gaseous Ir(acac)(C2H4), name: (acetylacetonato)(ethylene)iridium | binary-encounter-Bethe (BEB) theory on G0W0 levels//ωB97X-D3(BJ) (remark: not checked against measurements) | maximum total electron-impact ionization cross section: 31.0 Å² | electron impact energy at maximum σ$_{ion}$: 73 eV